First-principles data

| Crystal | Space group | Case | Functional | Remark | Result |
|---|---|---|---|---|---|
| delafossite silver indium oxide | - | uniaxial [1-100] strain of +1.2% | PET-OMat-S (machine-learned potential) | - | elastic strain energy 0.805 meV atom⁻¹; uniaxial stress σ (positive in tension) 1.410 GPa |
| K2MgH3F | #71 | at 3 GPa | LMBJ | - | theoretical direct band gap 7.441 eV |
| NaVCl3 | #194 | - | r2SCAN | not the ground state | net spin moment 0.60 Bohr magnetons per atom |
| La3In2Ga | #164 | - | LDA | - | DOS within ~0.2 eV of EF 0.588 states/eV per atom |
| LuInO2F2 | Pc | - | r²SCAN+D4 | - | electron band mass 0.38 m₀ |
| PtAu2In | #119 | - | SevenNet-0 (machine-learned potential) | without LO-TO splitting | highest phonon wavenumber at q = 0 (without LO–TO splitting) 120 cm⁻¹ |
| BaLuTe2 | R-3m | - | PBEsol | - | lowest ω_opt(Γ) (< 0 if imaginary) 81.64 cm⁻¹; 300 K lattice-scattering resistivity in the basal plane 22.71 uOhm cm; e-ph resistivity at 300 K (I ∥ c) 28.64 uOhm cm; electron-phonon coupling constant λ 0.279; electronic mean free path at T = 300 K 9.050 nm |
| ZnCrO3 | R-3 | - | HSE06 | - | average volume per atom 9.8 Å3/atom |
| TaNiAl | #187 | cell parameters taken from TaNiGa | r²SCAN+rVV10 | - | net spin moment 0.08 Bohr magnetons per atom |
| Pd5ZnSe | #123 | - | PBEsol | - | DOS within ~0.2 eV of EF 0.255 states/eV per atom |
| ZnHfO3 | R3c | -0.75% uniaxial strain along [1-100] | HISS | - | theoretical band gap Eg 6.39 eV |
| Tl2Pb2S3 | #12 | - | r²SCAN+rVV10 | - | theoretical direct band gap 1.127 eV |
| VTaRh6 | #123 | - | PBEsol | - | bulk modulus B 290 GPa |
| WCo5 | #189 | cell parameters taken from CuCo5 | PBEsol+DMFT | - | largest screened d-shell local moment in the paramagnetic phase 0.343 μ_B; largest instantaneous d-shell moment m_inst 1.499 μ_B; quasiparticle mass enhancement 1.599 |
| ZnCuP2O7 | P1 | - | r2SCAN | - | hole effective mass (harmonic mean over directions) 3.578 m₀; Hill-averaged shear modulus GH 48.02 GPa; modulus of elasticity (Hill average) 125.1 GPa; largest atomic spin magnetic moment 0.740 μ_B; Poisson's ratio from the Hill-averaged bulk and shear moduli 0.302; longitudinal wave velocity of the polycrystalline aggregate 6.374 km s⁻¹ |
| NaAg2BiBrCl5 | #1 | - | PET-OMat-S (machine-learned potential) | - | Hill-averaged shear modulus GH 5.31 GPa; modulus of elasticity (Hill average) 14.57 GPa; highest Γ-point phonon frequency of the simulation cell 234.8 cm⁻¹; ΔE_mix vs. R3 NaAg2BiBr6 and R3 NaAg2BiCl6 0.532 meV atom⁻¹; Poisson's ratio from the Hill-averaged bulk and shear moduli 0.370; longitudinal wave velocity of the polycrystalline aggregate 2.490 km s⁻¹ |